bixbyite In2O3 in Ia-3, Al on In's site next to Al on In's site, charge +1, spin 1/2, on the In site with 6 O at a mean 2.18 Å and the In site with 6 O at a mean 2.19 Å, about C1 symmetry, nucleus: In with 6 O at 2.17 to 2.22 Å, 3.88 Å from the atom with the most spin by r2SCAN on HSE06 geometries (remark: the isotropic part lacks core polarization) => isotropic ¹¹⁵In hyperfine coupling a -52.1 MHz, axial ¹¹⁵In hyperfine coupling b (A∥ = a + 2b) 2.10 MHz
InGaZnO4 in P2/m, W on In's site next to a vacancy of In, Ga and Zn ordered in rows, charge +1, spin 1/2, on the In site with 6 O at a mean 2.19 Å and the In site with 6 O at a mean 2.19 Å, about C1 symmetry, nucleus: In with 6 O at 2.07 to 2.47 Å, 4.05 Å from the atom with the most spin by PBEsol on HSE06 geometries (remark: the isotropic part lacks core polarization) => isotropic ¹¹⁵In hyperfine coupling a -13.3 MHz, axial ¹¹⁵In hyperfine coupling b (A∥ = a + 2b) 0.04 MHz
zinc blende InP, Sn-vacancy pair (Sn_In–V_P), charge +1, spin 1/2, about Cs symmetry, nucleus: In with 4 P at 2.55 to 2.57 Å, 7.22 Å from the atom with the most spin by DD-PBE0 on HSE06 geometries (remark: this charge is never the stable one; rough, as it's sensitive to the k-mesh; the isotropic part lacks core polarization) => isotropic ¹¹⁵In hyperfine coupling a 57.2 MHz, axial ¹¹⁵In hyperfine coupling b (A∥ = a + 2b) 2.64 MHz